Ca$_{5}$S$_{4}$Se(110) (C2/m, monoclinic), 7.6 Å film by HSE12s → ionization potential 5.19 eV